[PBEsol] GaN: GaN with 2 Mg, 1 O and 2 H added, and 2 Ga and 1 N removed, in charge state −1, structure 71670d: energy relative to the initial configuration = -2.16 eV
[r2SCAN+rVV10] ferroelectric LiNbO3 (R3c): density = 4.70 g/cm³, energy above the lowest-energy combination of other phases = -26 meV/atom, cohesive energy = 6.22 eV/atom; vs experimental value: density = 4.64 g/cm³ (298 K)
[DFT (PBEsol)] silicon (111) surface strained by +0.5% with hydrogen on two-thirds of its sites and bromine on the rest: grafting energy = -0.255 eV per site
[r2SCAN+rVV10] barium aluminum phosphide Ba₃AlP₃ (No. 64): density = 4.17 g/cm³, energy above the lowest-energy combination of other phases = -35 meV/atom, cohesive energy = 4.26 eV/atom